Computed values

## Cl-substituted anatase TiO₂ (I41/amd) ([Cl] = 4.6×10²⁰ cm⁻³, 0.781% of O sites), neutral-dopant supercell, cell held at the pristine r2SCAN lattice, mirror-only site symmetry, spin-orbit coupling omitted
LAK on r2SCAN geometries results
remark: not checked against measurements; another form is close in energy, and other methods may prefer it
band velocity at the Fermi surface normalized to the undoped band's (corrected for the dopant array's band folding): 0.96
retained spectral weight (unfolded band, Fermi surface): 96 %
Cl contribution to the band at the Fermi level: 0.1 %
percentage contribution of the replaced atom to the undoped band at the Fermi level: 0.0 %

## CdS:Ga (wurtzite, P6₃mc) with Ga replacing 1.39% of the Cd atoms (2.8×10²⁰ cm⁻³), ordered doping with neutral centers, lattice parameters constrained to undoped r2SCAN+rVV10 values, excluding spin-orbit coupling
TASK on r2SCAN geometries results
remark: not checked against measurements
band velocity at the Fermi surface normalized to the undoped band's (corrected for the dopant array's band folding): 0.97
retained spectral weight (unfolded band, Fermi surface): 89 %
Ga contribution to the band at the Fermi level: 5.9 %
percentage contribution of the replaced atom to the undoped band at the Fermi level: 0.7 %

## anatase TiO2 (I41/amd) with F on 3.12% of the O sites (1.8×10²¹ cm⁻³), periodic array of neutral dopants, at the undoped r2SCAN lattice, no spin-orbit coupling
LAK on r2SCAN geometries results
remark: not checked against measurements
band velocity at the Fermi surface normalized to the undoped band's (corrected for the dopant array's band folding): 0.95
retained spectral weight (unfolded band, Fermi surface): 97 %
F contribution to the band at the Fermi level: 0.1 %
percentage contribution of the replaced atom to the undoped band at the Fermi level: 0.1 %

## R3m-structured InGaZnO₄ with 4.9×10²⁰ Ta atoms per cubic centimeter in place of 4% of its In atoms, host crystal with unmixed Ga and Zn layers at its undoped r2SCAN lattice constants, regularly spaced neutral dopants, without spin-orbit effects
r2SCAN results
remark: not checked against measurements
band velocity at the Fermi surface normalized to the undoped band's (corrected for the dopant array's band folding): 0.81
retained spectral weight (unfolded band, Fermi surface): 84 %
Ta contribution to the band at the Fermi level: 9.0 %
percentage contribution of the replaced atom to the undoped band at the Fermi level: 1.2 %

## MgZnO₂ (Pmc21) with 6.25% of the Zn sites occupied by W (1.3×10²¹ cm⁻³), ordered alloy, periodic array of neutral dopants, at the undoped r2SCAN lattice, site symmetry 1, no spin-orbit coupling
HSE06 on r2SCAN geometries results
remark: not checked against measurements; another form is close in energy, and other methods may prefer it
zone-folding-corrected conduction-band group velocity relative to the undoped band's, at the Fermi level that one electron per dopant would give: 0.76
Bloch spectral weight of the unfolded CB where EF would lie if each dopant donated one electron: 66 %
projection of the conduction band onto W atoms at the Fermi energy for one electron per dopant atom: 21 %
host CB weight on the substitution site before doping (at EF for one electron per dopant): 1.9 %

## BP (F-43m) with Ge on 3.12% of the P sites (1.3×10²¹ cm⁻³), periodic array of neutral dopants, at the undoped r2SCAN lattice, no spin-orbit coupling
r2SCAN results
remark: not checked against measurements
band velocity at the Fermi surface normalized to the undoped band's (corrected for the dopant array's band folding): 0.97
retained spectral weight (unfolded band, Fermi surface): 85 %
Ge contribution to the band at the Fermi level: 7.2 %
percentage contribution of the replaced atom to the undoped band at the Fermi level: 1.8 %

## MgZnO₂ (Pmc21) with 6.25% of the Mg sites occupied by Ta (1.3×10²¹ cm⁻³), ordered alloy, periodic array of neutral dopants, at the undoped r2SCAN lattice, site symmetry 1, no spin-orbit coupling
TASK on r2SCAN geometries results
remark: not checked against measurements; another form is close in energy, and other methods may prefer it
band velocity at the Fermi surface normalized to the undoped band's (corrected for the dopant array's band folding): 0.73
retained spectral weight (unfolded band, Fermi surface): 72 %
Ta contribution to the band at the Fermi level: 22 %
percentage contribution of the replaced atom to the undoped band at the Fermi level: 0.5 %

## 3C-SiC crystal (F-43m) with 1.5×10²¹ manganese atoms per cubic centimeter incorporated on 3.12% of its carbon sites, neutral-dopant supercell, cell held at the pristine r2SCAN lattice, mirror-only site symmetry, spin-orbit coupling omitted
HSE06 on r2SCAN geometries results
remark: not checked against measurements; another form is close in energy, and other methods may prefer it
zone-folding-corrected conduction-band group velocity relative to the undoped band's, at the Fermi level that one electron per dopant would give: 0.81
Bloch spectral weight of the unfolded CB where EF would lie if each dopant donated one electron: 77 %
projection of the conduction band onto Mn atoms at the Fermi energy for one electron per dopant atom: 13 %
host CB weight on the substitution site before doping (at EF for one electron per dopant): 0.9 %